{"formula": "Nb0.8Si0.2O2.4/GaP", "xc": "dielectric-dependent PBE0", "remark": "a learned potential made the glass; this method failed its lab check", "theoretical electronic band gap of the insulating layer [eV]": 5.695}
{"formula": "fcc Cu(110) on monoclinic Nb2O5(100)", "xc": "r2SCAN+rVV10", "shortest film–substrate distance [Å]": 1.93, "interface dipole potential step ΔV [eV]": -0.33}
{"formula": "hexagonal Pr(0001) on tetragonal Mn2Au(103)", "xc": "r2SCAN+rVV10", "ideal work of separation [J/m²]": 2.57, "shortest film–substrate distance [Å]": 2.93, "work function difference (Pr minus Mn2Au) [eV]": -1.11}
{"formula": "RuAl(110) on an YF3(001) substrate", "xc": "r2SCAN+rVV10", "interfacial spacing d [Å]": 1.97}
{"formula": "cubic VH2(111) on hexagonal Ba4Ta2O9(0001)", "xc": "r2SCAN+rVV10", "shortest film–substrate distance [Å]": 2.97, "interface dipole potential step ΔV [eV]": 1.02}
{"formula": "P4/mbm YB4(100) on Pbcn W2C(101)", "xc": "r2SCAN+rVV10", "ideal work of separation [J/m²]": 4.07, "shortest film–substrate distance [Å]": 2.20, "work function difference (YB4 minus W2C) [eV]": -0.51}
{"formula": "orthorhombic BaAu2P4(001) on perovskite GdScO3(100)", "xc": "r2SCAN+rVV10", "shortest film–substrate distance [Å]": 1.69}
{"formula": "TiRu/F-terminated diamond(110) stack", "xc": "r2SCAN with HSE06 band edges", "remark": "this method failed its lab check", "electron Schottky barrier [eV]": 3.15, "hole Schottky barrier [eV]": 2.15}
{"formula": "D022 NbGa3(112) on top of tetragonal Ca3BN3(110)", "xc": "r2SCAN+rVV10 with HSE06 band edges", "remark": "this method failed a lab check: a barrier's change between two metals on one substrate", "electron Schottky barrier [eV]": 0.32, "hole Schottky barrier [eV]": 0.97}
{"formula": "Au/AlAs(001) stack", "xc": "r2SCAN with HSE06 band edges", "remark": "this method failed a lab check: a barrier's change between two contacts on one III–V crystal; this method failed a lab check: a barrier's change between two nitrides or other such compounds on Si or Ge", "electron Schottky barrier [eV]": 1.13, "hole Schottky barrier [eV]": 0.87, "experiment": "Au on AlAs: Schottky barrier for electrons = 1.2 eV (300 K, n-type, highest reported value), Schottky barrier for holes = 0.96 eV (interface Fermi level relative to valence band maximum)"}
{"formula": "brownmillerite-type Ca2Al2O5(110) on monoclinic As2Te3(100)", "xc": "r2SCAN+rVV10", "ideal work of separation [J/m²]": 0.32, "shortest film–substrate distance [Å]": 2.75, "interface dipole potential step ΔV [eV]": 0.11}
{"formula": "I-42d CdSnP2(100) on P-4m2 AlInP2(001) [zincblende (100)], fit 4", "xc": "r2SCAN+rVV10 with HSE06 band edges", "remark": "not checked against measurements", "valence band lineup (CdSnP2 measured from AlInP2) [eV]": 0.28, "conduction band lineup (CdSnP2 measured from AlInP2) [eV]": -0.71}
{"formula": "Nb2AlC/InP(100) stack", "xc": "r2SCAN with HSE06 band edges", "remark": "this method failed its lab check", "electron Schottky barrier [eV]": 0.16, "hole Schottky barrier [eV]": 1.17}
{"formula": "YB2/AlN(0001) stack", "xc": "r²SCAN", "γ_int [J/m²]": 1.66}
{"formula": "Au(001) on Mo2C(101) (ζ-Fe2N structure)", "xc": "r2SCAN+rVV10", "interfacial spacing d [Å]": 1.78}
{"formula": "R-3m MoB2(10-14) on P63/mmc AuSn(10-10)", "xc": "r2SCAN+rVV10", "ideal work of separation [J/m²]": 1.86, "shortest film–substrate distance [Å]": 2.17, "work function difference (MoB2 minus AuSn) [eV]": 0.35}
{"formula": "Fd-3m YIr2(100) on P63/mmc Tb(10-10)", "xc": "r2SCAN+rVV10", "ideal work of separation [J/m²]": 3.83, "shortest film–substrate distance [Å]": 2.61, "work function difference (YIr2 minus Tb) [eV]": 1.35}
{"formula": "Au(111) on IrO2(100) (rutile structure)", "xc": "r2SCAN+rVV10", "ideal work of separation [J/m²]": 1.61, "min(W_sep, 2γ_metal) [J/m²]": 1.61, "contact angle (CA) [degrees]": 72, "interfacial spacing d [Å]": 1.76}
{"formula": "Sb in place of Si at the interface of WSi2(110) on Si(001)", "case": "1.12×10¹⁴ per cm²", "xc": "HSE", "remark": "a nearly equal site gives another shift; an idealized interface; the same calculation in r2SCAN failed its lab check", "energy on the substitutional site in the interior of Si relative to the main interface site [eV]": 0.97, "energy at the substitutional site in the third Si atomic layer relative to the main interface site [eV]": 0.37, "relative energy E_rel on a lattice site in the 1st atomic plane of Si (main interface site taken as zero) [eV]": 0.00, "E(Si site, bulk WSi2) − E(main interface site) [eV]": 2.41}
{"formula": "HfC/ZnSe(001) stack", "xc": "r2SCAN with HSE06 band edges", "remark": "this method failed a lab check: a barrier's change between two contacts on one III–V crystal; this method failed a lab check: a barrier's change between two nitrides or other such compounds on Si or Ge", "electron Schottky barrier [eV]": 0.67, "hole Schottky barrier [eV]": 1.62}
{"formula": "LaGe/3C-SiC(110) stack", "xc": "r²SCAN", "γ_int [J/m²]": 1.88}
{"formula": "Sb(0001) on a tetragonal zirconia-structured HfO2(101) substrate", "xc": "r2SCAN+rVV10 with HSE06 band edges", "electron Schottky barrier [eV]": 2.62}
{"formula": "hexagonal BN(0001) on cubic Fe(110)", "xc": "r2SCAN+rVV10", "remark": "this method missed its lab check", "ion-clamped dielectric constant of the film perpendicular to its plane": 2.73}
{"formula": "trigonal Te(10-10) on orthorhombic Bi2O2S(021)", "xc": "r2SCAN+rVV10", "ideal work of separation [J/m²]": 0.29, "shortest film–substrate distance [Å]": 3.04, "interface dipole potential step ΔV [eV]": 0.23}
{"formula": "monoclinic Sb2AsS2(20-1) deposited on rhombohedral BaTiO3(11-20)", "xc": "r2SCAN+rVV10 with HSE06 band edges", "valence band lineup (Sb2AsS2 measured from BaTiO3) [eV]": 3.17, "conduction band lineup (Sb2AsS2 measured from BaTiO3) [eV]": 0.11}
{"formula": "anti-Ruddlesden–Popper Ca4Bi2O(001) on cubic Ge(111)", "xc": "r2SCAN+rVV10", "ideal work of separation [J/m²]": 1.04, "shortest film–substrate distance [Å]": 2.85, "interface dipole potential step ΔV [eV]": -1.53}
{"formula": "Ir3Ta electrode on HfSiO4", "xc": "r2SCAN with HSE06 band edges", "remark": "a learned potential made the glass; doubtful", "hole Schottky barrier [eV]": 4.03}
{"formula": "R-3m PdCoO2(01-15) on Cmcm Nb2B3(010)", "xc": "r2SCAN+rVV10", "ideal work of separation [J/m²]": 3.95, "shortest film–substrate distance [Å]": 2.12, "work function difference (PdCoO2 minus Nb2B3) [eV]": 0.19}
{"formula": "cubic La(111) on hexagonal WS2(0001)", "xc": "r2SCAN+rVV10", "remark": "this method failed a lab check: work of separation", "ideal work of separation [J/m²]": 1.20}
{"formula": "La(111) on a TiN(110) substrate", "xc": "r2SCAN+rVV10", "ideal work of separation [J/m²]": 3.03, "min(W_sep, 2γ_metal) [J/m²]": 1.70, "contact angle (CA) [degrees]": 0, "interfacial spacing d [Å]": 2.03}
{"formula": "TaCo2Ga/6H-SiC(000-1) stack", "xc": "r2SCAN with HSE06 band edges", "remark": "this method failed its lab check", "electron Schottky barrier [eV]": 0.91, "hole Schottky barrier [eV]": 2.00}
{"formula": "largely disordered AlZn on amorphous HfO2 with 2 O/nm² between them", "xc": "r²SCAN", "remark": "a learned potential made the glass", "metal work function after separation from the dielectric [eV]": 4.689, "work of separation with slabs frozen at the interface geometry [J/m²]": 2.601}